Calculated properties

Crystal	Symmetry	Case	Method	Remark	Result
the reaction Ni(tmeda)(CH3)Cl* + H* → Ni(tmeda)Cl* + CH4* on Al-terminated Ni2Al3(10-11)	-	tmeda: tetramethylethylenediamine	harmonic transition-state theory on r²SCAN+rVV10//rev-vdW-DF2	the same calculation in rev-vdW-DF2 missed its lab check on barriers; a bond is so stretched that an adsorbate may be little more than its pieces; the barrier may be far too high, as the path may not begin at the reactant's lowest pose; only an estimate, as no saddle converged; further bonds break past the saddle	log₁₀(k1/s⁻¹), forward step, per site with θ = 1 for each adsorbed reactant, T = 200 °C -14.8; log₁₀(k1/s⁻¹), forward step, per site with θ = 1 for each adsorbed reactant, T = 300 °C -9.7; log₁₀(k1/s⁻¹), forward step, per site with θ = 1 for each adsorbed reactant, T = 400 °C -6.2
an O vacancy in amorphous Ga-Zn oxide (Ga:Zn = 1:2)	-	-	HSE06 (relaxed in HSE06)	a learned potential made the glass; not checked against measurements; the RPA puts such levels lower in energy	standard deviation of the ε(+2/0) transition level across defect sites 0.29 eV
the reaction SiH* → H* + Si* on Ir(100)	-	-	r²SCAN+rVV10//rev-vdW-DF2	the same calculation in rev-vdW-DF2 missed its lab check	ETS − EIS, with the adsorbed reactant as initial state 0.86 eV
the gas-phase ligand exchange Ir(acac)(CO)2 + AlH(CH3)2 → IrH(CO)2 + Al(acac)(CH3)2	-	acac: acetylacetonate	ωB97M-V//ωB97X-D3(BJ)	not checked against measurements; a lower saddle may exist	TS enthalpy at 298 K relative to separated reactants (singlet pathway, step 2 of 2) -133.1 kJ mol⁻¹
clean Al(111)	-	ordered monolayer of the amine C10H6F17N (R-NH2 → RNH2*, R = 1H,1H,2H,2H-perfluorodecyl), 1-molecule cell, 2.42 molecules/nm²	BEEF-vdW on rev-vdW-DF2 geometries	not checked against measurements	bare-substrate work function 4.27 eV
o-Hf0.5Zr0.5O2(100) on a-SiO2	-	Hf atom (bonded to 6 O at 2.02 to 2.34 Å; 2.1 Å from the defect's centre; 6.3 Å into the orthorhombic Hf0.5Zr0.5O2 from the interface) at an O vacancy (charge -2; 5.9 Å into the orthorhombic Hf0.5Zr0.5O2 from the interface) in a stack	HSE06 ΔSCF	atoms' shifts narrowly missed their lab check; one small model of the interface; the alloy is an ordered stand-in; the frozen core made Hf's shifts 21% too large in test molecules	Hf 4f binding energy shift with respect to the same atom without the defect -1.16 eV
β-Si3N4(0001) slab terminated by 6.0 NH2 and 6.0 NH per square nanometer of surface	-	O atom (in a molecule with no bond to the surface; bonded to H and C; accepting an H bond from N, donating an H bond to N) of intact adsorbed tBuCOOH, adsorbate coverage of 0.67 per nm²	PBEsol ΔSCF on r²SCAN+rVV10 geometries	its lab check passed, but had no case like this	EB(O 1s) (adsorbate-free surface E_vac = 0, calibrated to one experimental line) 536.62 eV
the reaction Al(CH3CH(CH2)CH3)I2* → AlI2* + CH3CH(CH2)CH3* on Al/Cu-terminated η2-CuAl(001) (axes b < c < a)	-	-	rev-vdW-DF2	this method puts whole depositions too far uphill	ΔEr (each adsorbed species calculated separately) 0.16 eV
dissociation of adsorbed SiHCl3 into SiHCl2* and Cl* on the Ni/Si-terminated (111) surface of NiSi at a Cp precoverage of 1.9 nm⁻²	-	lateral cell area: 1.54 nm²	r²SCAN+rVV10//rev-vdW-DF2	the same calculation in rev-vdW-DF2 missed its lab check on clean surfaces' barriers; the surface itself rearranges; the layer rearranges into a higher form than its reference, and a lower one may exist; a lower path, on which other bonds change too, may exist; the clean surface was searched harder than the layer; the saddle is mainly another motion than the bond's breaking; the clean surface's cell may differ in width	transition-state energy relative to that on the clean surface, both referenced to the gas phase 0.23 eV
gas-phase oxygen atom transfer reaction CoCl2 + N2O → CoOCl2 + N2	-	-	ωB97M-V//ωB97X-D3(BJ)	-	transmission coefficient κ (Eckart tunneling, highest TS, 100 °C) 2.2; transmission coefficient κ (Eckart tunneling, highest TS, 200 °C) 1.6; transmission coefficient κ (Eckart tunneling, highest TS, 300 °C) 1.4; transmission coefficient κ (Eckart tunneling, highest TS, 400 °C) 1.3
amorphous Ga-Zn-O with Ga:Zn = 1:1	-	Zn atom (neighbours O at 1.85, 1.92 and 1.95 Å; nearest metal Ga at 2.64 Å; 2.34 Å from the defect) at an O vacancy (charge +2; the missing O was bonded to 1 Ga and 3 Zn; nearest metals Ga at 2.1 Å, Zn at 2.2 Å, Zn at 2.3 Å, Zn at 2.4 Å and Zn at 3.7 Å)	LAK on r²SCAN geometries	such values missed their lab check; a learned potential made the glass	C_Q (e²qQ/h) of ⁶⁷Zn 48.9 MHz; quadrupole asymmetry parameter η 0.65
elementary step MoO2I2* → MoOI2* + O* on Si-covered Mo(321) with 5.4 preadsorbed Si atoms per nm²	-	lateral cell area: 1.11 nm²	rev-vdW-DF2	-	Mo-O bond length in the transition state (breaking bond) 2.63 Å; magnitude of the TS imaginary frequency with the slab atoms held fixed 76 cm^-1; net Bader charge of the adsorbate at the transition state -3.00 e; ZPE difference between transition state and initial state -0.01 eV
bond scission in SiBr3I* yielding SiBr2I* + Br* on Si-terminated HfSi(210) (axes chosen so that b < c < a)	-	-	r²SCAN+rVV10//rev-vdW-DF2	not checked against measurements; an adsorbate has partly split; a pose with a barely broken bond is lower	ΔEr (each adsorbed species calculated separately) -1.16 eV
SiO2/4H-SiC(11-20) structure after nitridation	-	added C atom (bonded to 1 O at 1.41 Å, 2 N at 1.53 to 1.55 Å and 1 C at 1.58 Å; 0.9 Å into the 4H-SiC from the interface) at C on Si's site (charge 0; 0.9 Å into the 4H-SiC from the interface) in a stack	HSE06	one small model of the interface	ground-state C partial charge from intrinsic atomic orbitals 0.46 e
H-covered Ge(001)-2×1	-	reaction SiHCl3(g) + H* → SiHCl2* + HCl(g) (exchange with a surface group; the molecule's Si atom gives one of its own H atoms to the leaving group, and takes the surface's) at a surface Sn atom next to Ge, 2.56 nm² cell	ωB97M-V//r²SCAN+rVV10	not checked against measurements	activation barrier relative to an intermediate 1.95 eV; ETS relative to separated reactants 1.57 eV; reverse barrier from the adsorbed products 1.35 eV; overall activation energy, largest rise from any state to a later one, with desorption included 1.96 eV
W substituting for Co at the coincidence interface of Si-terminated CoSi2(111) with N-terminated WC-type TaN(0001)	-	one solute atom per 0.86 nm², matched at 7:12 surface cells, rotated by 10.9°, TaN strained by -2.2% and -2.2%	r2SCAN	this method missed its lab check; an idealized interface, with no sites tried inside the TaN; a lower structure may exist; the clean interface may be only metastable; the conductor would break within itself first; the fracture surfaces are metastable	solute-induced change in the work of separation per solute atom in the Rice-Wang model, solute on the CoSi2 side after fracture (negative = embrittling) 1.70 eV; solute-induced change in the work of separation per unit area, with the solute left on the CoSi2 fracture surface 0.32 J/m²
α-cristobalite SiO2(101) with 4.9 single silanols per nm²	-	gain peak (mostly the wag of CH2 bonded to C and Mo) in the infrared difference spectrum (after less before, reacting groups only, field normal to the surface, 20 cm-1 line width) of the step O-MoCl4* + AlEt3 → O-MoEtCl3* + AlEt2Cl (earlier: MoCl5 binds at O-H and loses Cl as HCl), 1.6 nm² cell	r²SCAN+rVV10	such values missed their lab check in r2SCAN+rVV10; the product may have lower forms	band position (harmonic approximation) 1167 cm^-1
NH2/H-terminated AlN(10-10) surface, with one NH2 atop every topmost Al and one H atop every topmost N	-	recoil ejection of NH2 from the surface, center-of-mass impulse on NH2 along the outward normal, with its N atom 0.77 Å below the highest atom and 1 N-Al bond to the substrate, cell area 0.93 nm², T = 0 K	HSE06 on r²SCAN geometries	not checked against measurements	unrelaxed removal energy of neutral NH2 (all atoms fixed) 4.65 eV
monoclinic HfO2	P21/c	S on O's site next to Zr on Hf's site, charge 0, on the O site with 3 Hf at 2.04 to 2.14 Å, atom: S with 4 Hf at 2.37 to 3.18 Å, 1 Zr at 2.55 Å and 8 O at 2.68 to 3.00 Å, part of the defect	r²SCAN ΔSCF	such values missed their lab check, which had only other elements	S 2p BE shift referenced to the sulfur-on-oxygen defect with charge 0 0.00 eV; S 2p initial-state CLS vs. S_O (q = 0) 0.03 eV; final-state contribution to the S 2p core-level shift relative to S on the O site in charge state 0 -0.03 eV
tungsten mononitride	Pm-3m, #221	Sn-for-N substitution (SnN)	RPBE on r²SCAN geometries	not checked against measurements	Sn impurity formation energy, referenced to bulk Sn and N2 5.68 eV
Ta(NH)I3 adsorbed on the nitrogen-terminated (10-11) face of epsilon-phase TaN	-	-	optB88-vdW//rev-vdW-DF2	the same calculation in rev-vdW-DF2 missed its lab check; a pose with a barely broken bond is lower; some starts fell apart, so it may be short-lived	formation energy w.r.t. Ta(s) + HI(g) + NH3(g) + H2(g) -7.01 eV
Cl/CoSi2(111) (adatom, Si-terminated surface, preadsorbed Co at 5.4 nm⁻²)	-	lateral cell area: 1.12 nm²	r²SCAN+rVV10//rev-vdW-DF2	the same calculation in rev-vdW-DF2 missed its lab check on clean surfaces; may include the slab's own magnetism	adsorption energy, with more negative values meaning stronger binding -3.54 eV; change in E_ads with respect to the pristine surface (positive = less strongly bound) -0.17 eV
gas-phase dissociative electron attachment e⁻ + W(C2Me2)(CO)5 → W(CO)5⁻ + MeC≡CMe	-	C2Me2: 2-butyne	B2GP-PLYP-D3(BJ)//ωB97X-D3(BJ)	not checked against measurements	Eth (thermochemical, 0 K) -0.72 eV
the fourth transition state in the aqueous cleavage of the Si-N bond of Si(OSiH3)3-NHSiH3 (a cluster model of silicon oxynitride) by water (helped by NH3)	-	3 further explicit waters, etchant at 1 mol/L, associative path; at this point: Si-N breaks	ωB97M-V/SMD//B3LYP-D4	-	Si–N(leaving group) Wiberg bond index 0.19; charge of the central Si in Knizia's intrinsic atomic orbital scheme 1.87 e; IAO partial charge of the leaving nitrogen atom -0.97 e
bare anatase TiO2(101)	-	Cl atom (bonded to Cl) of intact adsorbed Cl2, coverage 0.86 per nm²	r²SCAN on r²SCAN+rVV10 geometries	less sure, as electrons probably drifted into a level that the hole pulls down	Bader atomic charge q(Cl) in the core-hole final state, hole charge counted 0.41 e; adsorbate's uptake of Bader electrons in response to core ionisation (overstates the charge transfer) 0.44
clean Co(0001)	-	C atom (in C6H18N3Ti; bonded to 3 H and N; one of 6 alike) of the adsorbed product of the step Ti(NMe2)4 → Ti(NMe2)3* + NMe2*, adsorbate coverage of 1.19 per nm²	r²SCAN ΔSCF on r²SCAN+rVV10 geometries	not checked against measurements; the product may have lower forms	initial-state part of the C 1s shift (relative to C bonded to 3 H and N in gaseous Ti(NMe2)4, a mean over 8 such atoms, after adding the adsorbate-free surface's work function) 1.68 eV
aqueous-phase Si–O bond scission by H3PO4 + H3O⁺ in the SiO2 model cluster Si(OSiH3)F2-OSiH3	-	reactants plus 3 explicit H2O, preformed etchant complex conc. 1 M, associative mechanism	LC-ωPBE-D3(BJ)/SMD//B3LYP-D4	this method missed its lab check	Gibbs energy ΔG of the post-reactive complex relative to the reactants at infinite separation (25 °C) 44.2 kJ mol⁻¹
Br transfer from adsorbed SiBr3CH3 to the Si/Ti-terminated C54-TiSi2(131) surface (unit cell with a < b < c) to give SiBr2CH3* and Br*	-	-	harmonic transition-state theory on RPBE//rev-vdW-DF2	-	base-10 logarithm of the forward reaction rate constant in s⁻¹ at 200 °C 11.8; base-10 logarithm of the forward reaction rate constant in s⁻¹ at 300 °C 12.0; base-10 logarithm of the forward reaction rate constant in s⁻¹ at 400 °C 12.2; 300 °C reverse rate constant per site at unit coverages, log10(k/s⁻¹) -6.2; reactive sticking coefficient at 300 °C (log10) -4.4
clean Ru(0001)	-	surface Ru atom (bonded to 9 Ru, and to N and Hf of the adsorbate; 0.2 Å above the adsorbate-free surface's top heavy atom; one of 2 alike) beside intact adsorbed Hf(NEt2)4, adsorbate coverage of 0.63 per nm²	RPBE ΔSCF on r²SCAN+rVV10 geometries	its lab check passed, but had no case like this	Ru 3d5/2 core-level binding energy relative to EF (calibrated against one experimental peak) 279.73 eV; Ru 3d5/2 CLS relative to the substrate component -0.27 eV
nitrogen substituting for oxygen near the interface of amorphous Al2O3 on amorphous InGaZnO4	-	6.6 Å into the amorphous InGaZnO4 from interface 2, at a site bonded to 2 Ga + 1 In + 1 Zn, Fermi level at the VBM of amorphous InGaZnO4, against N2 molecules and O2 molecules	HISS	one site in one model; includes a wider rearrangement of the stack; not converged with the cell's size; an unsure charge correction; not checked against measurements	E^f (q = +5) -8.77 eV; E^f (q = +4) -5.88 eV; E^f (q = +3) -2.63 eV
clean Cu(100)	-	ordered monolayer of the amine C6H7N (R-NH2 → RNH2*, R = phenyl), 2-molecule cell, 5.26 molecules/nm²	BEEF-vdW on rev-vdW-DF2 geometries	this kind of calculation missed its lab check; such changes were mostly too negative; not every molecule is bonded to the surface	ΔWF upon coating -1.49 eV
isolated Ga_ad on H:Si(100)-(2×1) (one Si–H bond per dimer atom)	-	-	HSE06+D3(BJ)//r²SCAN+rVV10	the same calculation in r2SCAN+rVV10 missed its lab check on metal adatoms; D3's coefficients switch near this geometry	adsorption energy referenced to the isolated gas-phase atom (negative if bound) -1.192 eV